Computed values

wurtzite GaSb (space group #186) was studied in PBE, where its bulk modulus equals 45 GPa. As measured, GaSb (zincblende, F-43m) has a bulk modulus of 57 GPa.